{"compound": "Hf-Zr-Pt compound HfZr3Pt8", "space_group": "Immm", "method": "PBEsol", "lowest zone-centre optic mode frequency (negative when imaginary) [1/cm]": -43.55}
{"compound": "ScGaN2 (scandium gallium nitride)", "space_group": "P4/nmm", "method": "HSE06", "calculated minimum vertical band gap [eV]": 1.494}
{"compound": "MgHg4Te5 (magnesium mercury telluride)", "space_group": "R3m", "method": "PET-MAD-S 1.6 (machine-learned potential)", "lowest zone-centre optic mode frequency (negative when imaginary) [1/cm]": 12.80, "mean phonon thermal conductivity κ_ph at a temperature of 300 K [W/(m·K)]": 1.150, "lattice thermal conductivity perpendicular to the c axis at room temperature [W/(m·K)]": 1.268, "mean κ_lat of the monoisotopic crystal at room temperature [W/(m·K)]": 1.157}
{"compound": "calcium nitride", "space_group": "P-3m1", "method": "HSE06", "calculated minimum vertical band gap [eV]": 2.896, "observed": "Ca3N2 (α, anti-bixbyite, Ia-3): band gap = 1.55 eV"}